Computed values

disilicon dinitride oxide (Si₂N₂O) (Cmc2₁, orthorhombic), O_N-N_O, charge +1, spin 1/2, about C1 symmetry, nucleus: N with 2 Si at 1.66 to 1.70 Å, part of the defect and with the most spin
functional: r2SCAN on HSE06 geometries
remark: in a test radical the isotropic part was over 25% off the all-electron value
¹⁴N Fermi contact hyperfine constant: 48.4 MHz
dipolar hyperfine coupling T of ¹⁴N (A∥ = A_iso + 2T): 36.1 MHz

hexagonal boron nitride, N_B-Mg_B, at the measured lattice, charge +2, spin 1/2, about C1 symmetry, nucleus: N with 2 B at 1.39 to 1.42 Å and 1 Mg at 1.94 Å, 2.66 Å from the atom with the most spin
functional: PBEsol on HSE06 geometries
¹⁴N Fermi contact hyperfine constant: 32.3 MHz
dipolar hyperfine coupling T of ¹⁴N (A∥ = A_iso + 2T): 10.8 MHz
¹⁴N nuclear quadrupole coupling constant: -1.44 MHz
spin-up minus spin-down electron count in the atom's Voronoi cell: 0.215 electrons

wurtzite gallium mononitride, Mn_Ga-In_Ga, charge +1, spin 3/2, about C1 symmetry, nucleus: N with 1 Mn at 1.88 Å and 3 Ga at 1.99 to 2.01 Å, 1.88 Å from the atom with the most spin
functional: DD-PBE0 on HSE06 geometries
¹⁴N Fermi contact hyperfine constant: -2.82 MHz
dipolar hyperfine coupling T of ¹⁴N (A∥ = A_iso + 2T): -1.93 MHz
¹⁴N nuclear quadrupole coupling constant: 1.21 MHz
spin-up minus spin-down electron count in the atom's Voronoi cell: -0.060 electrons

wurtzite aluminium nitride, Nᵢ-Si_Al, charge +1, spin 1/2, about Cs symmetry, nucleus: N with 1 N at 1.35 Å, 1 Si at 1.70 Å and 3 Al at 2.17 to 2.24 Å, part of the defect and with the most spin
functional: PBEsol on HSE06 geometries
¹⁴N Fermi contact hyperfine constant: 8.65 MHz
dipolar hyperfine coupling T of ¹⁴N (A∥ = A_iso + 2T): 22.3 MHz
¹⁴N nuclear quadrupole coupling constant: -4.10 MHz
spin-up minus spin-down electron count in the atom's Voronoi cell: 0.434 electrons

beta-trisilicon tetranitride, Si_N-Mg_Si, charge -2, spin 1/2, on the N site with 3 Si at a mean 1.74 Å, about Cs symmetry, nucleus: N with 3 Si at 1.69 to 1.78 Å, 2.83 Å from the atom with the most spin, mean of 2 alike
functional: HSE06
¹⁴N Fermi contact hyperfine constant: 23.5 MHz
dipolar hyperfine coupling T of ¹⁴N (A∥ = A_iso + 2T): 2.85 MHz
¹⁴N nuclear quadrupole coupling constant: -2.34 MHz
electric field gradient asymmetry parameter: 0.43
spin-up minus spin-down electron count in the atom's Voronoi cell: 0.060 electrons
N_s↑ − N_s↓ in the atom's PAW sphere: 0.008 electrons

monoclinic zirconium(IV) oxide (P2₁/c, monoclinic), N_O-Al_Zr, charge +3, spin 1/2, on the O site with 3 Zr at a mean 2.09 Å, about C1 symmetry, nucleus: N with 2 O at 1.30 to 1.35 Å, 1 Al at 1.92 Å and 1 Zr at 2.86 Å, part of the defect and with the most spin
functional: DD-PBE0 on HSE06 geometries
¹⁴N Fermi contact hyperfine constant: 37.1 MHz
dipolar hyperfine coupling T of ¹⁴N (A∥ = A_iso + 2T): 33.5 MHz
¹⁴N nuclear quadrupole coupling constant: 4.73 MHz
spin-up minus spin-down electron count in the atom's Voronoi cell: 0.553 electrons

hexagonal lanthanum sesquioxide (P-3m1, trigonal), N_O-Ge_La, charge +1, spin 1/2, on the O site with 4 La at a mean 2.39 Å, about C1 symmetry, nucleus: N with 1 Ge at 1.83 Å and 4 La at 2.61 to 3.26 Å, part of the defect and with the most spin
functional: PBEsol on HSE06 geometries
remark: this charge is never the stable one
¹⁴N Fermi contact hyperfine constant: 18.3 MHz
dipolar hyperfine coupling T of ¹⁴N (A∥ = A_iso + 2T): 30.5 MHz
spin-up minus spin-down electron count in the atom's Voronoi cell: 0.706 electrons